## o-HfO₂ [Pca2₁], vacant O site paired with a substitutional Ti impurity at the Hf site, charge -2, spin 1, on the O site with 4 Hf at a mean 2.18 Å, about C1 symmetry, nucleus: Ti with 6 O at 2.19 to 2.36 Å, part of the defect and with the most spin
HSE06 results
remark: not checked against measurements; the electron may be partly the host's own
⁴⁷Ti quadrupolar coupling constant: -26.9 MHz
quadrupolar asymmetry parameter ηQ: 0.53

## rutile TiO2 [P42/mnm], vanadium (V, which isn't a vacancy) on Ti's site, charge -1, spin 1, about D2h symmetry, nucleus: Ti with 6 O at 1.93 to 2.00 Å, 3.57 Å from the atom with the most spin, mean of 4 alike
r²SCAN on HSE06 geometries results
remark: not checked against measurements
⁴⁷Ti quadrupolar coupling constant: -19.3 MHz